First-principles data

Formula; Space group; Case; Method; Remark; Quadrupole coupling eQVzz/h of ⁹⁵Mo [MHz]
bixbyite In2O3; Ia-3; defect pair of Mo incorporated on the In sublattice and N incorporated on the O sublattice, charge +1, spin 1/2, on the In site with 6 O at a mean 2.19 Å, about C1 symmetry, nucleus: Mo with 1 N at 1.76 Å and 5 O at 1.99 to 2.21 Å, part of the defect and with the most spin; PBEsol on HSE06 geometries; "not checked against measurements; not a gapped ground state in this method"; -2.09
alpha-Al2O3; R-3c; interstitial Mo, charge +2, spin 1, about S6 symmetry, nucleus: Mo with 6 O at 2.07 Å and 2 Al at 2.30 Å, part of the defect and with the most spin; DD-PBE0 on HSE06 geometries; not checked against measurements; 0.49
rutile (TiO2); -; Mo incorporated on the Ti sublattice, charge +1, spin 1/2, about Cs symmetry, nucleus: Mo with 6 O at 1.79 to 2.09 Å, part of the defect and with the most spin; DD-PBE0 on HSE06 geometries; "not checked against measurements; its structure isn't quite that of the measured centre"; -5.12
wurtzite GaN; P63mc; Mo on Ga's site, charge +2, spin 1/2, about Cs symmetry, nucleus: Mo with 4 N at 1.90 to 1.93 Å, part of the defect and with the most spin; PBEsol on HSE06 geometries; not checked against measurements; -5.69